* SrYScTe4 (P2/m): HSE06 (remark: without LO-TO splitting) highest Γ-point phonon frequency 231 cm⁻¹
* Y3IrZn2 (P4/mmm): HSE06 (remark: without LO-TO splitting) highest Γ-point phonon frequency 186 cm⁻¹
* Cl4H2KTl (I422): PET-MAD-S 1.6 (machine-learned potential) (remark: without LO-TO splitting) highest Γ-point phonon frequency 818 cm⁻¹
* PdSe3Te3Ti2 (R3): r2SCAN+rVV10 (remark: without LO-TO splitting) highest Γ-point phonon frequency 286 cm⁻¹
* InLuZn (P-62m), on the lattice of MgLuZn: SevenNet-l3i5 (machine-learned potential) (remark: without LO-TO splitting) highest Γ-point phonon frequency 160 cm⁻¹
* Pb3SSe2SnTe (Pmm2), +2% uniaxial strain along [100], other dimensions held: r2SCAN (remark: without LO-TO splitting) highest Γ-point phonon frequency 202 cm⁻¹
* AsCdGeSb (Cc), on the lattice of CdSnAsSb: PBEsol (remark: without LO-TO splitting) highest Γ-point phonon frequency 209 cm⁻¹
* BaZn3O4 (Cmmm): N12 (remark: without LO-TO splitting) highest Γ-point phonon frequency 599 cm⁻¹
* SrZn2Bi2 (P-3m1): r2SCAN (remark: without LO-TO splitting) highest Γ-point phonon frequency 142 cm⁻¹
* CaGeIn (P6_3/mmc): HSE06 (remark: without LO-TO splitting) highest Γ-point phonon frequency 227 cm⁻¹
* Bi3Ga3InP (Pmm2): PET-OMat-S (machine-learned potential) (remark: without LO-TO splitting) highest Γ-point phonon frequency 259 cm⁻¹
* Cu2ZnPbO4 (C2/m): PBEsol (remark: without LO-TO splitting) highest Γ-point phonon frequency 636 cm⁻¹
* Y2GeO5 (yttrium oxyorthogermanate) (Cmc2_1), -1% biaxial strain in the (001) plane: PBEsol (remark: without LO-TO splitting) highest Γ-point phonon frequency 826 cm⁻¹
* As2CdSn2 (R-3m), +1.5% shear strain between [11-20] and [1-100]: LDA (remark: without LO-TO splitting) highest Γ-point phonon frequency 180 cm⁻¹
* SiHF3 (trifluorosilane) (Cmc2_1), at 3 GPa: rVV10 (remark: without LO-TO splitting) highest Γ-point phonon frequency 2369 cm⁻¹
* BMg2OSc6 (Fm-3m): PBEsol (remark: without LO-TO splitting) highest Γ-point phonon frequency 485 cm⁻¹